Computed values

the IrBaSbO6(11-20) surface (space group P312) (8.0 Å film) was studied in BLYP (remark: doubtful: it includes the strain energy of another functional's geometry), where its surface energy equals 0.65 J m⁻².
the Mn3Ge(10-11) surface (space group P63/mmc) (6.0 Å film) was studied in HSE06 (remark: doubtful: it includes the strain energy of another functional's geometry), where its surface energy equals 1.19 J m⁻².
the AgK4Cl5(110) surface (space group I4) (13.5 Å film) was studied in PBEsol+D3(BJ) (remark: doubtful: it includes the strain energy of another functional's geometry), where its surface energy equals 0.45 J m⁻².
Within HSE06, the Ni4PtFe4Mn(110) surface (space group P4mm) (5.4 Å film) (remark: doubtful: it includes the strain energy of another functional's geometry) is found to have a surface energy of 1.74 J m⁻².
the InAu2Mg3(110) surface (space group Pmc21) (7.9 Å film) was studied in r2SCAN, where its surface energy equals 1.01 J m⁻².
The (110) surface of La3AuZn2 (space group P4/mmm) (5.3 Å film) was studied in PBEsol, where its surface energy equals 0.94 J m⁻².
Within HSE06, the (100) surface of Ag9Cu (space group C2/m) (9.9 Å film) (remark: doubtful: it includes the strain energy of another functional's geometry) is found to have a surface energy of 0.85 J m⁻².
the Ir3Y2LaMg3(010) surface (space group Amm2) (18.8 Å film) was studied in HSE12 (remark: doubtful: it includes the strain energy of another functional's geometry), where its surface energy equals 1.27 J m⁻².
Within mBEEF, the (100) surface of Ag8In (space group I4/mmm) (17.3 Å film) (remark: doubtful: it includes the strain energy of another functional's geometry) is found to have a surface energy of 0.76 J m⁻².
Within SevenNet-l3i5 (machine-learned potential), the half-Heusler IrZrAs(110) surface (8.6 Å film) is found to have a surface energy of 1.28 J m⁻².
Within r2SCAN, the GaInAs2(100) surface (space group P-4m2) (10.4 Å film) is found to have a surface energy of 0.62 J m⁻².
Within r2SCAN, the Cu2CaGeSe4(100) surface (space group I-42m) (12.2 Å film) is found to have a surface energy of 0.64 J m⁻².
the CdCa2O3(10-10) surface (space group P-3m1) (11.7 Å film) was studied in r2SCAN-L (remark: doubtful: it includes the strain energy of another functional's geometry), where its surface energy equals 1.93 J m⁻².
Within optB88-vdW, the InRh2La2(100) surface (space group P4/mbm) (11.4 Å film) (remark: doubtful: it includes the strain energy of another functional's geometry) is found to have a surface energy of 1.31 J m⁻².
The (001) surface of KNaZnO2 (space group C2/c) (6.7 Å film) was studied in r2SCAN+rVV10, where its surface energy equals 0.69 J m⁻².
Within HSE06, the Ru2WTa3(101) surface (space group P4/mmm) (12.0 Å film) (remark: doubtful: it includes the strain energy of another functional's geometry) is found to have a surface energy of 3.34 J m⁻².